amorphous Al2O3 with 7.2 OH per nm², Mo(CO)6 adsorbed on a full inhibitor layer of (dimethylamino)dimethyl(octyl)silane (bound by SiMe2(nOct)(NMe2) + H* → SiC10H23* + C2H7N; 2.7 per nm²), 1.11 nm² cell by HSE06-D3(BJ)//r²SCAN+rVV10 (remark: not checked against measurements; one patch of a glass that a learned potential made; the slab has a lower form) → ΔE_ads for the molecularly adsorbed state (negative = stable) -0.83 eV
amorphous In-Ga-Zn oxide (In:Ga:Zn = 2:1:1), O atom (of a hydroxyl; neighbours Zn at 2.04 Å (which has 4 O), In at 2.14 Å (6 O), Ga at 2.18 Å (5 O); H at 1.022 Å; 1.02 Å from the defect) at interstitial H (charge +1; as a hydroxyl; nearest metals Zn at 2.4 Å, Ga at 2.5 Å, In at 2.6 Å, In at 2.7 Å and In at 2.7 Å) by r²SCAN with a full core hole (remark: such values missed their lab check; a learned potential made the glass) → oxygen K-edge absorption threshold shift ΔE relative to the same atom in the absence of the defect 1.72 eV, O K-edge XANES centroid shift (same atom, with defect minus without) 0.88 eV
O interstitial in 1:4:1 (In:Ga:Zn) amorphous In-Ga-Zn oxide, at a site where it rests at charge 0 as a peroxide ion, with O bonded to Ga at 1.91 Å, Zn at 1.94 Å, and O bonded to Ga at 1.86 Å, In at 2.26 Å by HSE06 (remark: a learned potential made the glass; not checked against measurements, and a related check on crystals missed; a single hole may be bound too weakly; one site in one model; includes a lasting rearrangement of the glass) → trap depth Ec − Et (0/−1) 0.73 eV, trap level Et − Ev (0/−1) 2.25 eV
Gd–Sc co-doped polar o-phase Hf₀.₅Zr₀.₅O₂ (Pca2_1) with Gd on 3.12% and Sc on 3.12% of cation sites, compensated by vacancies on 1.56% of O sites, stress-free boundary conditions, one quasirandom Hf₁₅Zr₁₅GdScO₆₃ simulation cell, whole-cell polarization switching that swaps polar and spacer layers by r²SCAN+rVV10 (remark: not checked against measurements; the band's highest image may be no saddle; another path to the same state is lower) → ferroelectric switching barrier 98.4 meV per formula unit
reaction MoCp(CO)2(NO)(g) + 4 H2O(g) → Mo(s) + 7 CO(g) + 13/2 H2(g) + 1/2 N2(g) by r²SCAN+rVV10//rev-vdW-DF2 (remark: this method missed its lab check, putting depositions too far uphill) → reaction energy from total electronic energies 9.05 eV, thermodynamic driving force as ΔG of reaction at 200 °C, each gas at 1 bar 1.62 eV, thermodynamic driving force as ΔG of reaction at 300 °C, each gas at 1 bar 0.40 eV, thermodynamic driving force as ΔG of reaction at 400 °C, each gas at 1 bar -0.83 eV
amorphous carbon-doped silicon oxide (SiCOH) with a methyl/Si molar ratio of two thirds (represented by Si₂₇C₁₈O₄₅H₅₄), reaction Si-CH3 + H2 → Si-H + CH4 of one molecule with one Si-CH3 bond, one site picked for a low-lying product, d(Si–C) = 1.84 Å, attacked Si bound to 3 O + 1 C, leaving C to 3 H + 1 Si, ∠Si–C–X = 107°, 112°, 113° by r²SCAN+rVV10 (remark: the glass is a bond-switching model) → theoretical supercell bandgap at the Γ point prior to insertion of the molecule 6.13 eV, theoretical reactant-state energy gap of the cell at the Gamma point (molecule alongside) 6.18 eV, theoretical band gap Eg at Γ for the transition structure 4.75 eV, theoretical supercell band gap at Γ in the product state 6.18 eV
InGaZnO₄ in P2/m, #10, Li atom occupying a Zn lattice site, Ga and Zn ordered in rows, charge -1, atom: O with 2 Ga at 1.87 Å, 1 Li at 2.02 Å and 1 Zn at 2.25 Å, 2.0 Å from the defect by r²SCAN ΔSCF (remark: such values missed their lab check) → O 1s binding energy shift with respect to the corresponding site in the pristine bulk -0.76 eV, O 1s XPS chemical shift vs. the mean of all oxygen sites in the defect-free crystal -0.50 eV, initial-state component of the oxygen 1s XPS chemical shift, referenced to the same crystallographic site in the defect-free host -0.85 eV, final-state relaxation contribution to the O 1s BE shift from the perfect-lattice value at the same site 0.09 eV
α-GaN, Fe atom occupying a Ga lattice site, isotropic average, +1 charge state, 4 unpaired spins, electron-phonon scattering not included by HSE06 (partly with r²SCAN force constants) + T-matrix and Boltzmann transport (remark: the same calculation in r2SCAN missed its lab check on dopants that give free carriers; the defect's scattering is probably a little low; leaves out scattering by the defect's spin or reorientation; from a small supercell, whose images affect the defect strongly) → phonon thermal conductivity at room temperature and a defect density of 1 × 10¹⁷ cm⁻³ 238 W/(m·K), phonon thermal conductivity at room temperature and a defect density of 1 × 10¹⁸ cm⁻³ 237 W/(m·K), phonon contribution to the thermal conductivity at room temperature with 1 × 10¹⁹ defects per cm³ 223 W/(m·K), phononic thermal conductivity at room temperature with 1 × 10²⁰ defects per cubic centimeter 153 W/(m·K), lattice thermal conductivity at room temperature for a defect concentration of 1 × 10²¹ cm⁻³ 59.2 W/(m·K)